Calculated properties

r2SCAN+rVV10 gives Nb_V (next to 8 V) in intermetallic V7Ru in Im-3m, #229 (1 out of 28) (remark: doubtful: it includes the strain energy of another functional's geometry) a substitutional energy of 0.4 eV.
HSE06 hybrid DFT predicts that the (110) surface of Sc5PdNi4 in P4/mmm (4.5 Å film) has a computed Eg of 0.0 eV.
r2SCAN meta-GGA gives ScRh4Ga3 in R-3m an atomic volume of 14 Å^3/atom.
MACE-MPA-0 (machine-learned potential) predicts that intermetallic NiCuAl in I4mm, #107 has a compression modulus of 145 GPa.